According to harmonic transition-state theory on optB88-vdW//rev-vdW-DF2, the reaction Ru(CH2CHCHCH2)(PhEt)* → Ru(CH2CHCHCH)(PhEt)* + H* on Ru(10-15) precovered with 11.8 H per nm² (1.69 nm² cell, PhEt: ethylbenzene) (remark: the same calculation in rev-vdW-DF2 missed its lab check on clean surfaces' barriers; the barrier may be too low, as DFT didn't follow the whole path; may be too fast, as any rise to the separated fragments isn't counted) has a log10(reaction probability per collision from the gas) at 300 °C, site blocking by the layer ignored of 0.0.